Simulation summary

| compound | case | functional | remark | log10(k_d/s⁻¹) for desorption at 200 °C | log10(k_d/s⁻¹) for desorption at 300 °C | log10(k_d/s⁻¹) for desorption at 400 °C |
|---|---|---|---|---|---|---|
| SiCl3N(C(CH3)(NCH3))(CH3) adsorbed on Si-terminated MnP-type RhSi(011) (axes b < a < c) | - | detailed balance with unit sticking on optB88-vdW//rev-vdW-DF2 | the same calculation in rev-vdW-DF2 missed its lab check on binding energies; a lower, chelated state may have been missed | 4.9 | 7.4 | 9.1 |
| WOCl4 adsorbed on the W(110) surface | - | detailed balance with unit sticking on optB88-vdW//rev-vdW-DF2 | the same calculation in rev-vdW-DF2 missed its lab check on binding energies; some starts fell apart, so it may be short-lived | -30.9 | -22.5 | -16.5 |
| SiBr2 on Si-terminated Mo3Si(110) | - | detailed balance with unit sticking on RPBE//rev-vdW-DF2 | the same calculation in rev-vdW-DF2 missed its lab check on binding energies; some starts fell apart, so it may be short-lived | -0.3 | 2.7 | 4.8 |
| CO2 on Si-terminated Mo5Si3(110) | - | detailed balance with unit sticking on optB88-vdW//rev-vdW-DF2 | the same calculation in rev-vdW-DF2 missed its lab check on binding energies | 9.4 | 10.5 | 11.3 |
| CH2CHCHCCH2(ads) on PtSi(011) (b < a < c setting) with outermost Si layer | - | detailed balance with unit sticking on rev-vdW-DF2 | this method missed its lab check on binding energies | -11.4 | -6.2 | -2.6 |
| SiH3OC(CH3)(CHC(CH3)(O)) adsorbate on Pt(111) | - | detailed balance with unit sticking on r2SCAN+rVV10//rev-vdW-DF2 | the same calculation in rev-vdW-DF2 missed its lab check on binding energies; a lower, chelated state may have been missed | 0.9 | 3.8 | 5.9 |
| C2H6 adsorbed on Al/Ir-terminated IrAl(110) | - | detailed balance with unit sticking on optB88-vdW//rev-vdW-DF2 | the same calculation in rev-vdW-DF2 missed its lab check on binding energies | 11.3 | 11.6 | 11.8 |
| NHNH adsorbed on the Ir(111) surface | - | detailed balance with unit sticking on optB88-vdW//rev-vdW-DF2 | the same calculation in rev-vdW-DF2 missed its lab check on binding energies | -3.8 | -0.2 | 2.3 |
| AlCl2F on the mixed aluminum/nickel-terminated NiAl (110) surface | - | detailed balance with unit sticking on optB88-vdW//rev-vdW-DF2 | the same calculation in rev-vdW-DF2 missed its lab check on binding energies | -1.7 | 1.5 | 3.7 |
| Al(N(CH3)2)2(acac) adsorbed on Al-terminated RuAl(100) | acac: acetylacetonate | detailed balance with unit sticking on optB88-vdW//rev-vdW-DF2 | the same calculation in rev-vdW-DF2 missed its lab check on binding energies | -16.3 | -9.6 | -5.0 |
| Ta(N(CH3)2)5 adsorbed on Si-terminated TaSi2(10-12) | - | detailed balance with unit sticking on optB88-vdW//rev-vdW-DF2 | the same calculation in rev-vdW-DF2 missed its lab check on binding energies | 6.4 | 8.4 | 9.8 |
| Al(CH3)2F adsorbed on Mo(110) | - | detailed balance with unit sticking on rev-vdW-DF2 | this method missed its lab check on binding energies; a pose with a barely broken bond is lower; some starts fell apart, so it may be short-lived | -0.2 | 2.9 | 5.1 |
| SiH3CH2CHCH2 adsorbed on Ni-terminated δ-Ni2Si(100) (axes b < a < c) | - | detailed balance with unit sticking on r2SCAN+rVV10//rev-vdW-DF2 | the same calculation in rev-vdW-DF2 missed its lab check on binding energies | -14.4 | -8.5 | -4.5 |
| MoBr3 adsorbed on tetragonal MoSi2(110) with mixed Mo/Si termination | - | detailed balance with unit sticking on r2SCAN+rVV10//rev-vdW-DF2 | the same calculation in rev-vdW-DF2 missed its lab check on binding energies | -33.1 | -24.2 | -17.9 |
| SiHF3 on the mixed nickel/silicon-terminated NiSi (111) surface | - | detailed balance with unit sticking on optB88-vdW//rev-vdW-DF2 | the same calculation in rev-vdW-DF2 missed its lab check on binding energies | 12.3 | 12.7 | 12.9 |
| chlorine adatom on the aluminum-terminated Al3Ta(110) surface | - | detailed balance with unit sticking on r2SCAN+rVV10//rev-vdW-DF2 | the same calculation in rev-vdW-DF2 missed its lab check on binding energies | -27.2 | -20.0 | -15.0 |
| CH3C(CH2)NCCH2 on Si-terminated CoSi2(111) | - | detailed balance with unit sticking on r2SCAN+rVV10//rev-vdW-DF2 | the same calculation in rev-vdW-DF2 missed its lab check on binding energies | -9.1 | -4.2 | -0.8 |
| AlI on the mixed aluminum/cobalt-terminated CoAl (110) surface | - | detailed balance with unit sticking on rev-vdW-DF2 | this method missed its lab check on binding energies | -15.7 | -10.1 | -6.3 |
| CH3OH on the mixed cobalt/silicon-terminated CoSi (100) surface | - | detailed balance with unit sticking on optB88-vdW//rev-vdW-DF2 | the same calculation in rev-vdW-DF2 missed its lab check on binding energies | 7.9 | 9.3 | 10.2 |
| SiCl3I adsorbed on Ru/Si-terminated CsCl-type RuSi(110) | - | detailed balance with unit sticking on r2SCAN+rVV10//rev-vdW-DF2 | the same calculation in rev-vdW-DF2 missed its lab check on binding energies | 8.4 | 9.8 | 10.7 |
| C2H2 on Al-terminated gamma-TiAl(110) | - | detailed balance with unit sticking on rev-vdW-DF2 | this method missed its lab check on binding energies | -11.0 | -6.1 | -2.7 |
| CHCCHO adsorbed on the Co(0001) surface | - | detailed balance with unit sticking on r2SCAN+rVV10//rev-vdW-DF2 | the same calculation in rev-vdW-DF2 missed its lab check on binding energies | -20.4 | -13.6 | -8.8 |
| adsorbed HBr on ε-TaN(10-11) (N termination) | - | detailed balance with unit sticking on optB88-vdW//rev-vdW-DF2 | the same calculation in rev-vdW-DF2 missed its lab check on binding energies | 5.9 | 7.4 | 8.4 |
| NO–ScSi(010) adsorption system (scandium/silicon surface termination, Miller indices in the c < a < b setting) | - | detailed balance with unit sticking on RPBE//rev-vdW-DF2 | the same calculation in rev-vdW-DF2 missed its lab check on binding energies | -11.4 | -6.6 | -3.2 |